First-principles data

We ran optB88-vdW//r2SCAN+rVV10 on the reaction Si(nPr)(OMe)3 → Si(nPr)(OMe)2* + OMe* (Si(nPr)(OMe)3 = trimethoxy(propyl)silane) on clean (001) surface of C54-type TiSi2 (simulation cell cross-section 1.57 nm²) (remark: not checked against measurements; other bonds change too; the slab has a lower form) and found that its adsorbed-product state energy with respect to the isolated reactants is -2.23 eV. When the dissociation of adsorbed CH3CH2OH into adsorbed CH2CH2OH and H on Ru(0001) with 1.3 preadsorbed ethylbenzene molecules per nm² (1.59 nm² cell, PhEt: ethylbenzene) is calculated with r2SCAN+rVV10//rev-vdW-DF2 (remark: not checked against measurements), the reaction energy relative to isolated adsorbed species, without coadsorbate interactions is -0.20 eV. When the reaction CH3CH2C(O)CHCHCHCH* → CH3CHC(O)CHCHCHCH* + H* on Ir(111) is calculated with RPBE//rev-vdW-DF2 (remark: not checked against measurements), the reaction energy relative to isolated adsorbed species, without coadsorbate interactions is -0.01 eV. When the reaction H* + H* → H2(g) (recombinative desorption) at the two atoms of one dimer (Ge-H and Ge-H) on H-covered Si(001)-2×1 (2.36 nm² cell) is calculated with r2SCAN+rVV10 (remark: not checked against measurements), the E_rxn to fully separated products is 1.54 eV, the energy of reaction to the adsorbed products (desorption not included) is 1.48 eV and the desorption energy of the gaseous product is 0.06 eV. We ran HSE06-D3(BJ)//r2SCAN+rVV10 on the etch step H(g) → H (on its neighbour Si), with none of the surface's bonds parted (the first reaction of H• near the Si-Si back bond of (*Si)2SiH2; once the site has reacted with 1 H2) on Si(100)-(2×1):H with one H on each dimer atom (1.18 nm^2 surface supercell) (remark: not checked against measurements) and found that its reaction energy referenced to the separated reactants is -0.65 eV. When the reaction Rh(CH2CHCH)(CO)2* → Rh(CO)2* + CH2CHCH* on Rh(211) is calculated with RPBE//rev-vdW-DF2 (remark: this method puts whole depositions too far uphill), the reaction energy relative to isolated adsorbed species, without coadsorbate interactions is 0.04 eV. When the reaction Al-O + HCl → Al-Cl + H-O of one molecule with one Al-O bond in Al2O3 in the amorphous state (one bond chosen for a low-lying TS, d(Al–O) = 1.88 Å, ∠Al–O–Al = 94° and 131° from this bond, 5 O on the attacked Al, 3 Al on the leaving O) is calculated with r2SCAN+rVV10 (remark: this method missed its lab check on reaction energies; a learned potential made the glass; other bonds change too; the search is unsure in glasses with a metal; the molecule falls apart with no barrier; the attacked bond doesn't fully break), the ΔE_rxn (vs. free molecule + empty glass, negative = favourable) is -0.43 eV. We ran rev-vdW-DF2//r2SCAN+rVV10 on the reaction Ru(tmm)(CO)3 → Ru(tmm)(CO)2* + CO (Ru(tmm)(CO)3 = tricarbonyl(trimethylenemethane)ruthenium) at a full inhibitor layer of trimethoxy(propyl)silane (bound by Si(nPr)(OMe)3 + H* → SiC5H13O2* + CH4O; 1.6 per nm²), less one molecule per cell, on amorphous Ta2O5 with 4.7 OH per nm² (1.27 nm² cell) (remark: not checked against measurements; one patch of a glass that a learned potential made; the slab has a lower form) and found that its adsorbed-product state energy with respect to the isolated reactants is 0.71 eV and its overall energy change of reaction from isolated reactants to isolated products is 0.90 eV. When SiH3OH* → SiH2OH* + H* on Mo(110) is calculated with r2SCAN+rVV10//rev-vdW-DF2 (remark: not checked against measurements), the reaction energy relative to isolated adsorbed species, without coadsorbate interactions is -0.38 eV. When N(CH3)3* → CH3N(CH2)CH3* + H* on Cu(111) is calculated with RPBE//rev-vdW-DF2 (remark: not checked against measurements), the reaction energy relative to isolated adsorbed species, without coadsorbate interactions is 0.70 eV. We ran r2SCAN+rVV10//rev-vdW-DF2 on the reaction Al(CH3)2(Cp)* → Al(CH3)(Cp)* + CH3* on Al-terminated Al3Ta(110) (remark: this method puts whole depositions too far uphill) and found that its reaction energy relative to isolated adsorbed species, without coadsorbate interactions is 0.36 eV. We ran r2SCAN+rVV10 on the reaction O-H* + Zr(NMe2)4 → O-Zr(NMe2)3* + HNMe2 (Zr(NMe2)4 = tetrakis(dimethylamido)zirconium) on SiOCH model surface of methylated a-SiO2 (2.8 Si-CH3/nm², 1.4 OH/nm²) (simulation cell cross-section 1.45 nm²) (remark: not checked against measurements; one patch of a glass that a learned potential made; the slab may have a lower form) and found that its adsorbed-product state energy with respect to the isolated reactants is -2.37 eV, its overall energy change of reaction from isolated reactants to isolated products is -1.61 eV and its desorption energy of the gaseous by-product is 0.76 eV. When the surface dissociation step CH3CCHC(CH2)O* + * → CH3CCHCCH2* + O* on Al/Co-terminated CoAl(110) is calculated with r2SCAN+rVV10//rev-vdW-DF2 (remark: not checked against measurements; the slab's lower magnetic state isn't used), the reaction energy relative to isolated adsorbed species, without coadsorbate interactions is -0.66 eV. We ran r2SCAN on r2SCAN+rVV10 geometries on the reaction B-N + H2O → B-OH + H-N of one molecule with one B-N bond in a-SiBCN containing 8 at.% H (Si28B24N54C8H10 cell) (one site picked for a low TS, d(B–N) = 1.45 Å, CN(attacked B) = 3 N, CN(leaving N) = 1 H + 2 B, angles to the bond at N = 104°, 118°) (remark: the same calculation in r2SCAN+rVV10 missed its lab check on reaction energies; the glass is a bond-switching model; this glass's gap and easiest reactions may be those of defects; the attacked bond doesn't fully break) and found that its ΔE_rxn (vs. free molecule + empty glass, negative = favourable) is -1.93 eV. We ran RPBE//rev-vdW-DF2 on the reaction Ti(N(CH3)2)2(NH3)Cl2* → Ti(N(CH3)2)2(HCl)(NH2)Cl* on N/Ti-terminated TiN(100) (remark: this method puts whole depositions too far uphill) and found that its reaction energy relative to isolated adsorbed species, without coadsorbate interactions is 1.37 eV. When the reaction Ti(NMe2)4 → Ti(NMe2)3* + NMe2* (Ti(NMe2)4 = tetrakis(dimethylamido)titanium) on a-HfO2 (6.7 OH/nm²) (simulation cell cross-section 1.19 nm²) is calculated with r2SCAN+rVV10 (remark: not checked against measurements; one patch of a glass that a learned potential made), the adsorbed-product state energy with respect to the isolated reactants is -0.78 eV. We ran ωB97M-V//r2SCAN+rVV10 on the reaction N-H* + SiH3Cl → N-SiH3* + HCl on amorphous Si2N2O with 1.7 NH2, 3.4 OH and 3.4 NH per nm² (1.18 nm² cell) (remark: not checked against measurements; its edge-sharing tetrahedra may be unusually reactive; one patch of a glass that a learned potential made; the slab has a lower form) and found that its overall energy change of reaction from isolated reactants to isolated products is 0.34 eV. When the decomposition of adsorbed CH2N to adsorbed CH2 and adsorbed N on the silicon-terminated (10-11) face of hexagonal MoSi2 is calculated with r2SCAN+rVV10//rev-vdW-DF2 (remark: not checked against measurements), the reaction energy relative to isolated adsorbed species, without coadsorbate interactions is -0.15 eV. When the reaction [C5H14NSi]* + AlMe2(OiPr) → Me* + [C5H14NSi]AlMe(OiPr)* (AlMe2(OiPr) = isopropoxodimethylaluminium) at a full inhibitor layer of (dimethylamino)trimethylsilane (bound by SiMe3(NMe2) → SiC5H14N* + ½ H2; 2.0 per nm²) on bare (110) face of tungsten (simulation cell cross-section 1.48 nm²) is calculated with r2SCAN+rVV10 (remark: not checked against measurements; other bonds change too), the adsorbed-product state energy with respect to the isolated reactants is -0.47 eV. We ran rev-vdW-DF2 on H transfer to the surface, AlH2(N(CH3)3)* → AlH(N(CH3)3)* + H*, on Al/Ir-terminated IrAl(110) (remark: this method puts whole depositions too far uphill; a bond is so stretched that an adsorbate may be little more than its pieces) and found that its reaction energy relative to isolated adsorbed species, without coadsorbate interactions is -0.18 eV. When splitting of chemisorbed SiHBr3 into adsorbed SiBr3 and a hydrogen adatom on Si-terminated WSi2(112) with the tetragonal structure is calculated with optB88-vdW//rev-vdW-DF2 (remark: not checked against measurements), the reaction energy relative to isolated adsorbed species, without coadsorbate interactions is -1.36 eV. We ran optB88-vdW//rev-vdW-DF2 on SiBr3N(CH3)2_ads → SiBr2N(CH3)2_ads + Br_ads on silicon-terminated TaSi2(10-12) (remark: not checked against measurements) and found that its reaction energy relative to isolated adsorbed species, without coadsorbate interactions is -1.46 eV. When the reaction O-H* + MoCl5 → O-MoCl4* + HCl on a-TiO2 (4.1 OH/nm²) (simulation cell cross-section 1.46 nm²) is calculated with r2SCAN+rVV10 (remark: not checked against measurements; one patch of a glass that a learned potential made), the adsorbed-product state energy with respect to the isolated reactants is -1.82 eV, the overall energy change of reaction from isolated reactants to isolated products is -1.39 eV and the desorption energy of the gaseous by-product is 0.44 eV. When CH2NC* → CH2* + CN* on the N-terminated ε-TaN(10-11) surface is calculated with RPBE//rev-vdW-DF2 (remark: not checked against measurements), the reaction energy relative to isolated adsorbed species, without coadsorbate interactions is -0.82 eV. We ran optB88-vdW//rev-vdW-DF2 on the AlH(CH3)2 + RhCl3 → AlH(CH3)2Cl + RhCl2 reaction with all species adsorbed on Al/Rh-terminated RhAl(110) (remark: this method puts whole depositions too far uphill; a bond is so stretched that an adsorbate may be little more than its pieces) and found that its reaction energy relative to isolated adsorbed species, without coadsorbate interactions is -0.93 eV. When the reaction H* + H* → H2(g) (recombinative desorption) with one atom from each of two neighbouring top atoms that aren't dimerised (GeH-H and GeH-H) on H-covered Ge(001)-2×1 (periodic surface cell, 2.56 nm²) is calculated with rev-vdW-DF2//r2SCAN+rVV10 (remark: not checked against measurements), the E_rxn to fully separated products is -0.12 eV, the energy of reaction to the adsorbed products (desorption not included) is -0.14 eV and the desorption energy of the gaseous product is 0.02 eV. When Cl loss from SiBr2Cl* to give SiBr2* and Cl* on the Si-terminated (210) facet of TiSi (axis convention b < c < a) is calculated with optB88-vdW//rev-vdW-DF2 (remark: not checked against measurements), the reaction energy relative to isolated adsorbed species, without coadsorbate interactions is -0.19 eV. We ran rev-vdW-DF2 on SiH3I_ads → SiH2I_ads + H_ads on silicon-terminated CoSi2(111) (remark: not checked against measurements) and found that its reaction energy relative to isolated adsorbed species, without coadsorbate interactions is -1.11 eV. We ran optB88-vdW//rev-vdW-DF2 on the reaction CoCl* → Co* + Cl* on Co/Si-terminated CoSi(100) precovered with 15.4 Si per nm² (cell cross-section 1.17 nm^2) (remark: this method puts whole depositions too far uphill; the surface itself rearranges; the layer rearranges into a higher form than its reference, and a lower one may exist) and found that its reaction energy relative to isolated adsorbed species, without coadsorbate interactions is -1.28 eV. We ran optB88-vdW//rev-vdW-DF2 on SiCl2N(CH3)2_ads → SiClN(CH3)2_ads + Cl_ads on silicon-terminated NiSi2(111) (remark: not checked against measurements) and found that its reaction energy relative to isolated adsorbed species, without coadsorbate interactions is -0.24 eV. We ran optB88-vdW//rev-vdW-DF2 on the reaction Hf(N(CH3)2)2(NH3)* → Hf(N(CH3)2)2(NH2)* + H* on Hf/N-terminated HfN(100) (remark: this method puts whole depositions too far uphill; the program warned about an electronic state) and found that its reaction energy relative to isolated adsorbed species, without coadsorbate interactions is -0.90 eV. We ran optB88-vdW//rev-vdW-DF2 on SiHBr2_ads → SiBr2_ads + H_ads on silicon-terminated Mo3Si(110) (remark: not checked against measurements) and found that its reaction energy relative to isolated adsorbed species, without coadsorbate interactions is 0.29 eV.